First-principles data

At the DD-RSH-CAM level, substitutional vanadium on the Hf site in hafnon (HfSiO4) (remark: this method missed its lab check on levels) shows an emission width at 300 K (hole capture at charge -2) of 0.76 eV.
At the DD-RSH-CAM level, substitutional Co on the Ga site (Co_Ga) in alpha-Ga2O3 (remark: this method missed its lab check on levels) shows an emission width at 300 K (hole capture at charge -1) of 0.72 eV.
According to DD-RSH-CAM, substitutional Pt on the Zn site (Pt_Zn) in zincblende ZnS [F-43m] (remark: a charge may not be stable) has an emission width at 300 K (hole capture at charge -1) of 0.47 eV.
According to DD-RSH-CAM, interstitial Mo (Mo_i) in cubic ordered AlSb0.125As0.875 [F-43m] (ordered phase of the alloy) (remark: a lower state may be missing; this method missed its lab check on levels) has an emission width at 300 K (hole capture at charge 0) of 0.26 eV.
According to HSE06, substitutional Re on the In site (Re_In) in monoclinic ordered In0.125Al0.875N [Cm] (ordered phase of the alloy) has an emission width at 300 K (hole capture at charge +1) of 0.55 eV.
At the HSE06 level, substitutional K on the Ga site (K_Ga) in monoclinic ordered Ga0.125Al0.875N [Cm] (ordered phase of the alloy) shows an emission width at 300 K (electron capture at charge -1) of 0.64 eV.
At the DD-RSH-CAM level, interstitial Mn (Mn_i) in cubic BN [F-43m] (remark: a lower state may be missing; this method missed its lab check on levels) shows an emission width at 300 K (electron capture at charge +2) of 0.70 eV.
According to DD-RSH-CAM, substitutional Pb on the Al site (Pb_Al) in monoclinic ordered Sc0.125Al0.875N [Cm] (alloy with ordered site occupancy, 2a crystallographic site with 4 adjacent nitrogen atoms, 1.91 Å away on average) (remark: this method missed its lab check on levels) has an emission width at 300 K (hole capture at charge 0) of 0.64 eV.
At the HSE06 level, vanadium (V, which isn't a vacancy) on Al's site in MgAl2O4 spinel [Fd-3m] (remark: this method missed its lab check on levels) shows an emission width at 300 K (electron capture at charge +1) of 0.81 eV.
According to DD-RSH-CAM, substitutional Si on the Cd site (Si_Cd) in cubic ordered Mg0.75Cd0.25Te [P-43m] (ordered phase of the alloy) has an emission width at 300 K (hole capture at charge 0) of 0.37 eV.
According to HSE06, Ir on Al's site in Al4Sb3As [P-43m] (an ordered alloy) (remark: a lower state may be missing) has an emission width at 300 K (electron capture at charge +1) of 0.20 eV.
According to DD-RSH-CAM, substitutional K on the Ga site (K_Ga) in 3C-GaP has an emission width at 300 K (hole capture at charge -2) of 0.34 eV.
At the HSE06 level, interstitial Pt (Pt_i) in tetragonal perovskite BaTiO3 (remark: the perfect host is probably unstable at 0 K; a lower state may be missing; this method missed its lab check on levels) shows an emission width at 300 K (electron capture at charge +3) of 0.70 eV.
According to DD-RSH-CAM, Pb on Al's site in InAl3As4 [P-43m] (an ordered alloy) (remark: this method missed its lab check on levels) has an emission width at 300 K (hole capture at charge 0) of 0.26 eV.
At the HSE06 level, substitutional Mn on the Zr site (Mn_Zr) in ordered Hf0.5Zr0.5O2 [Cmmm] (remark: this method missed its lab check on levels) shows an emission width at 300 K (hole capture at charge -2) of 0.78 eV.
At the HSE06 level, substitutional Ir on the Al site (Ir_Al) in monoclinic Al7BN8 [Cm] (atomically ordered alloy, substitution at the 4b Wyckoff site, 4 neighbouring N atoms, average site–N distance 1.90 Å) shows an emission width at 300 K (hole capture at charge -1) of 0.64 eV.
At the DD-RSH-CAM level, Cd on Al's site in YAG (Y3Al5O12) [Ia-3d] (on the 16a site with 6 O neighbours at a mean 1.92 Å) (remark: a lower state may be missing; a charge may not be stable; this method missed its lab check on levels) shows an emission width at 300 K (electron capture at charge 0) of 0.64 eV.
According to HSE06, substitutional Ru on the C site (Ru_C) in orthorhombic Si2CN4 [Aea2] has an emission width at 300 K (electron capture at charge 0) of 0.74 eV.
According to HSE06, As on Te's site in zinc-blende CdTe [F-43m] (remark: not converged with the cell's size; not checked against measurements) has an emission width at 300 K (electron capture at charge 0) of 0.24 eV.
At the DD-RSH-CAM level, substitutional Rh on the Ge site (Rh_Ge) in cristobalite-like GeSe2 [I-42d] shows an emission width at 300 K (electron capture at charge 0) of 0.33 eV.
According to DD-RSH-CAM, substitutional Na on the Sn site (Na_Sn) in rutile SnO2 has an emission width at 300 K (hole capture at charge -1) of 0.71 eV.
At the HSE06 level, substitutional Mn on the Ta site (Mn_Ta) in LiNbO3-type LiTaO3 (remark: a less sure level; this method missed its lab check on levels) shows an emission width at 300 K (hole capture at charge -2) of 0.78 eV.
According to DD-RSH-CAM, substitutional Mn on the Zn site (Mn_Zn) in orthorhombic ordered Mg0.5Zn0.5O [Pmc21] (ordered phase of the alloy) (remark: this method missed its lab check on levels) has an emission width at 300 K (electron capture at charge +1) of 0.90 eV.
According to HSE06, substitutional Pd on the Cd site (Pd_Cd) in hawleyite (CdS) has an emission width at 300 K (hole capture at charge -1) of 0.29 eV.